| Crystal | Space group | System | Theory | Remark | Result |
|---|---|---|---|---|---|
| hafnon (hafnium orthosilicate) | - | H_i–H_i pair, net charge 0 e | r2SCAN | such values missed their lab check | initial-state chemical shift of the O 1s binding energy with respect to the defect-free host, averaged over 2 atoms located 2.1 Å from the center of the defect -0.34 eV; initial-state chemical shift of the O 1s binding energy with respect to the defect-free host, averaged over 2 atoms located 2.2 Å from the center of the defect -0.01 eV; initial-state chemical shift of the O 1s binding energy with respect to the defect-free host, averaged over 2 atoms located 2.4 Å from the center of the defect 0.18 eV; initial-state ΔBE(Si 2p) vs. defect-free crystal (single atom at r = 2.5 Å from defect center) 0.05 eV; initial-state chemical shift of the Si 2p binding energy with respect to the defect-free host, averaged over 2 atoms located 2.8 Å from the center of the defect -0.09 eV; initial-state ΔBE(O 1s) vs. defect-free crystal (single atom at r = 3.0 Å from defect center) 0.01 eV |
| InGaZnO4 | P2/m | Se on O's site, Ga and Zn ordered in rows, charge 0, on the O site with 1 Ga at 1.94 Å and 3 In at 2.21 to 2.23 Å | r2SCAN | such values missed their lab check | initial-state chemical shift of the O 1s binding energy with respect to the defect-free host, averaged over 3 atoms located 3.0 Å from the center of the defect 0.05 eV; initial-state chemical shift of the O 1s binding energy with respect to the defect-free host, averaged over 2 atoms located 3.1 Å from the center of the defect -0.06 eV; initial-state ΔBE(O 1s) vs. defect-free crystal (single atom at r = 3.2 Å from defect center) -0.02 eV; initial-state chemical shift of the O 1s binding energy with respect to the defect-free host, averaged over 5 atoms located 3.3 Å from the center of the defect -0.09 eV; initial-state ΔBE(O 1s) vs. defect-free crystal (single atom at r = 4.2 Å from defect center) 0.28 eV; initial-state ΔBE(O 1s) vs. defect-free crystal (single atom at r = 4.6 Å from defect center) 0.17 eV |
| MgO | Fm-3m | vacancy of Mg next to a vacancy of O, charge -2 | r2SCAN | such values missed their lab check | initial-state chemical shift of the O 1s binding energy with respect to the defect-free host, averaged over 4 atoms located 2.5 Å from the center of the defect -1.53 eV; initial-state ΔBE(O 1s) vs. defect-free crystal (single atom at r = 3.3 Å from defect center) -1.53 eV |
| corundum (aluminum oxide) | - | C_O–C_O pair, net charge +2 e | r2SCAN | such values missed their lab check | initial-state ΔBE(O 1s) vs. defect-free crystal (single atom at r = 2.4 Å from defect center) 0.84 eV; initial-state O 1s core-level binding energy shift relative to pristine bulk for an atom 2.5 Å from the defect center (3rd highest value among 3 inequivalent site types at that distance) 0.67 eV; initial-state O 1s core-level binding energy shift relative to the pristine crystal for an atom 2.5 Å from the defect center (2nd highest value among 3 inequivalent site types at that distance) 0.97 eV; initial-state ΔE_B(O 1s), defective minus perfect crystal, for a single atom 2.5 Å from the defect centre (highest signed value of 3 site types there) 1.14 eV; initial-state ΔBE(O 1s) vs. defect-free crystal (single atom at r = 3.0 Å from defect center) 1.41 eV; initial-state ΔBE(O 1s) vs. defect-free crystal (single atom at r = 3.2 Å from defect center) 1.04 eV |
| HZO | Pc | H_i–O_i pair, +1 charge state, polar o-phase, Hf and Zr ordered on alternate (001) planes, O site with O–Zr = 2.04–2.16 Å (×2) and O–Hf = 2.13 Å (×1) | r2SCAN | such values missed their lab check | initial-state ΔBE(O 1s) vs. defect-free crystal (single atom at r = 3.0 Å from defect center) 0.19 eV; initial-state ΔBE(O 1s) vs. defect-free crystal (single atom at r = 3.2 Å from defect center) 0.32 eV; initial-state ΔBE(O 1s) vs. defect-free crystal (single atom at r = 3.3 Å from defect center) 0.12 eV; initial-state ΔBE(O 1s) vs. defect-free crystal (single atom at r = 3.7 Å from defect center) 0.11 eV; initial-state ΔBE(O 1s) vs. defect-free crystal (single atom at r = 3.8 Å from defect center) 0.15 eV; initial-state ΔBE(O 1s) vs. defect-free crystal (single atom at r = 4.7 Å from defect center) 0.32 eV |
| rutile SnO2 | P42/mnm | Pd on Sn's site, charge 0 | r2SCAN | such values missed their lab check | initial-state chemical shift of the O 1s binding energy with respect to the defect-free host, averaged over 6 atoms located 2.0 Å from the center of the defect 0.29 eV; initial-state chemical shift of the O 1s binding energy with respect to the defect-free host, averaged over 4 atoms located 3.6 Å from the center of the defect -0.01 eV; initial-state chemical shift of the O 1s binding energy with respect to the defect-free host, averaged over 2 atoms located 4.6 Å from the center of the defect 0.05 eV |
| β-Ga2O3 | C2/m | interstitial O next to interstitial O, charge -2 | r2SCAN | such values missed their lab check | initial-state chemical shift of the O 1s binding energy with respect to the defect-free host, averaged over 2 atoms located 0.7 Å from the center of the defect 0.31 eV; initial-state chemical shift of the O 1s binding energy with respect to the defect-free host, averaged over 2 atoms located 2.4 Å from the center of the defect -1.15 eV; initial-state chemical shift of the O 1s binding energy with respect to the defect-free host, averaged over 2 atoms located 2.7 Å from the center of the defect -0.54 eV; initial-state chemical shift of the O 1s binding energy with respect to the defect-free host, averaged over 2 atoms located 2.9 Å from the center of the defect -1.21 eV; initial-state chemical shift of the O 1s binding energy with respect to the defect-free host, averaged over 2 atoms located 3.2 Å from the center of the defect -0.73 eV; initial-state chemical shift of the O 1s binding energy with respect to the defect-free host, averaged over 2 atoms located 3.9 Å from the center of the defect -0.97 eV |
| monoclinic hafnia | - | Ag_i, net charge +1 e | r2SCAN | such values missed their lab check | oxygen 1s initial-state core-level shift (CLS) in binding energy with respect to the pristine crystal, for the one atom with the lower value among 2 inequivalent types 2.1 Å from the center of the defect 0.57 eV; O 1s BE shift vs. defect-free bulk in the initial-state approximation (single atom 2.1 Å from the defect centre, higher-valued of 2 environments at this distance) 0.63 eV; initial-state ΔBE(O 1s) vs. defect-free crystal (single atom at r = 2.2 Å from defect center) 0.47 eV; initial-state chemical shift of the O 1s binding energy with respect to the defect-free host, averaged over 2 atoms located 2.4 Å from the center of the defect 0.38 eV; initial-state ΔBE(O 1s) vs. defect-free crystal (single atom at r = 2.6 Å from defect center) 0.31 eV; initial-state ΔBE(O 1s) vs. defect-free crystal (single atom at r = 2.8 Å from defect center) 0.19 eV |
| rutile germania | P42/mnm | Al_Ge–V_O pair, net charge -1 e | r2SCAN | such values missed their lab check | initial-state chemical shift of the O 1s binding energy with respect to the defect-free host, averaged over 4 atoms located 2.0 Å from the center of the defect -0.64 eV; initial-state chemical shift of the Ge 2p binding energy with respect to the defect-free host, averaged over 2 atoms located 2.6 Å from the center of the defect -0.51 eV; initial-state ΔBE(O 1s) vs. defect-free crystal (single atom at r = 2.8 Å from defect center) -0.55 eV; initial-state chemical shift of the Ge 2p binding energy with respect to the defect-free host, averaged over 2 atoms located 2.9 Å from the center of the defect -0.35 eV; initial-state ΔBE(O 1s) vs. defect-free crystal (single atom at r = 3.0 Å from defect center) -0.34 eV; initial-state chemical shift of the O 1s binding energy with respect to the defect-free host, averaged over 4 atoms located 3.3 Å from the center of the defect -0.25 eV |
| α-quartz silicon dioxide | - | B_Si–C_O pair, net charge +1 e | r2SCAN | such values missed their lab check | initial-state ΔBE(O 1s) vs. defect-free crystal (single atom at r = 3.9 Å from defect center) 1.36 eV; initial-state ΔBE(Si 2p) vs. defect-free crystal (single atom at r = 4.1 Å from defect center) 0.78 eV; initial-state ΔBE(O 1s) vs. defect-free crystal (single atom at r = 4.1 Å from defect center) 1.15 eV; initial-state ΔBE(O 1s) vs. defect-free crystal (single atom at r = 4.3 Å from defect center) 0.68 eV; initial-state ΔBE(O 1s) vs. defect-free crystal (single atom at r = 4.4 Å from defect center) 1.15 eV |
| m-zirconium dioxide | - | Cl_O–Ge_Zr pair, charge state +1, at the O site coordinated by 3 Zr at 2.05–2.16 Å | r2SCAN | such values missed their lab check | initial-state ΔBE(O 1s) vs. defect-free crystal (single atom at r = 3.3 Å from defect center) 0.24 eV; initial-state ΔBE(O 1s) vs. defect-free crystal (single atom at r = 3.5 Å from defect center) 0.13 eV; initial-state ΔBE(O 1s) vs. defect-free crystal (single atom at r = 3.8 Å from defect center) 0.10 eV; initial-state ΔBE(O 1s) vs. defect-free crystal (single atom at r = 3.9 Å from defect center) 0.22 eV; initial-state ΔBE(O 1s) vs. defect-free crystal (single atom at r = 4.0 Å from defect center) 0.15 eV; initial-state ΔBE(O 1s) vs. defect-free crystal (single atom at r = 5.0 Å from defect center) 0.33 eV |
| romarchite (stannous oxide) | - | V_O–V_O pair, net charge +2 e | r2SCAN | such values missed their lab check | initial-state chemical shift of the O 1s binding energy with respect to the defect-free host, averaged over 4 atoms located 2.9 Å from the center of the defect 0.60 eV; initial-state ΔBE(O 1s) vs. defect-free crystal (single atom at r = 3.7 Å from defect center) 0.44 eV; initial-state ΔBE(O 1s) vs. defect-free crystal (single atom at r = 3.8 Å from defect center) 0.44 eV; initial-state chemical shift of the O 1s binding energy with respect to the defect-free host, averaged over 2 atoms located 4.9 Å from the center of the defect 0.47 eV; initial-state chemical shift of the O 1s binding energy with respect to the defect-free host, averaged over 2 atoms located 5.0 Å from the center of the defect 0.52 eV |
| anatase titania | I41/amd | Al_Ti–H_i pair, net charge 0 e | r2SCAN | such values missed their lab check | initial-state chemical shift of the O 1s binding energy with respect to the defect-free host, averaged over 2 atoms located 3.2 Å from the center of the defect 0.01 eV; initial-state chemical shift of the O 1s binding energy with respect to the defect-free host, averaged over 2 atoms located 3.3 Å from the center of the defect 0.01 eV; initial-state ΔBE(O 1s) vs. defect-free crystal (single atom at r = 3.5 Å from defect center) 0.06 eV; initial-state ΔBE(O 1s) vs. defect-free crystal (single atom at r = 4.5 Å from defect center) 0.16 eV; initial-state ΔBE(O 1s) vs. defect-free crystal (single atom at r = 4.9 Å from defect center) 0.19 eV |
| bixbyite In2O3 | Ia-3 | C on O's site, charge +4 | r2SCAN | such values missed their lab check; metastable, as the same atoms form a lower defect | oxygen 1s initial-state core-level shift (CLS) in binding energy with respect to the pristine crystal, for the one atom with the lower value among 2 inequivalent types 3.2 Å from the center of the defect 1.57 eV; O 1s BE shift vs. defect-free bulk in the initial-state approximation (single atom 3.2 Å from the defect centre, higher-valued of 2 environments at this distance) 1.78 eV; initial-state ΔBE(O 1s) vs. defect-free crystal (single atom at r = 3.4 Å from defect center) 1.67 eV |
| hexagonal La2O3 | P-3m1 | vacancy of La next to a vacancy of O, charge -1, on the O site with 4 La at 2.37 to 2.45 Å | r2SCAN | such values missed their lab check | initial-state chemical shift of the O 1s binding energy with respect to the defect-free host, averaged over 2 atoms located 2.9 Å from the center of the defect -0.31 eV; initial-state ΔE_B(O 1s) w.r.t. perfect crystal (avg. of 2 atoms at r = 3.2 Å from defect center, lower-valued of 2 site types at this r) -0.48 eV; O 1s BE shift vs. defect-free bulk in the initial-state approximation (single atom 3.2 Å from the defect centre, higher-valued of 2 environments at this distance) -0.37 eV; initial-state chemical shift of the O 1s binding energy with respect to the defect-free host, averaged over 2 atoms located 3.4 Å from the center of the defect 0.03 eV; initial-state ΔBE(O 1s) vs. defect-free crystal (single atom at r = 3.5 Å from defect center) 0.11 eV; initial-state ΔBE(O 1s) vs. defect-free crystal (single atom at r = 4.1 Å from defect center) -0.12 eV |